Calculated properties

* HfNb2Mo in F-43m, Ta substituting for Hf, 1 in 8: r2SCAN+SOC density of states within about 0.4 eV of the Fermi level 1.316 states/eV per atom
* SrPdSn in P-62m: mBEEF (remark: doubtful: it includes the strain energy of another functional's geometry) formation energy -0.80 eV/atom
* ordered NbW0.5Mo0.5 in F-43m, No. 216, neutral Nb-on-Mo antisite defect, 32-atom host supercell, chemical potentials taken from the elemental phases: HSE06 hybrid DFT (remark: doubtful: it includes the strain energy of another functional's geometry) formation energy 0.11 eV
* Ge3O4 in P42/mbc, No. 135: DFT (PBEsol) formation energy -1.46 eV/atom
* BeCd2SeTe2 in Imm2, No. 44, (010) face, 8.5 Å thick film: WC (remark: doubtful: it includes the strain energy of another functional's geometry) surface energy 0.32 J/m2
* Ta2MoPd in P4/mmm, No. 123, (110) face, 6.9 Å thick film: HSE06 hybrid DFT (remark: doubtful: it includes the strain energy of another functional's geometry) surface energy 2.43 J/m2
* delta3-molybdenum mononitride, Pd dopant on a Mo site (site 1 of 2), substituted fraction x = 1/16: r2SCAN meta-GGA (remark: doubtful: a reported test of magnetic order or of stability may not show what is said of it) substitution energy 3.19 eV
* Y2Sc2GaN5 in R-3m, In substituting for Sc, 1 in 6: TASK computed widest gap near the Fermi level 1.424 eV, computed gap between filled and empty levels 1.424 eV